Calculated properties

formula & system & theory & remark & Hf-O bond length (min) [Å] & largest bonded Hf–O distance [Å] & d(Hf–F) [Å] & length of the Hf-Cl bond to the adsorbed species [Å] \\
\hline
a-HfO2 with F coverage of 6.7 nm⁻² & surface Hf atom (bonded to 5 O and F, and to Cl of the adsorbate; 3.4 Å below the adsorbate-free surface's top heavy atom) beside intact adsorbed TaCl5, coverage 0.84 × 10¹⁴ cm⁻² & r2SCAN+rVV10 & one small patch, and a learned potential made the glass; the surface is metastable, as it has a lower form & 1.96 & 2.39 & 2.21 & 2.74 \\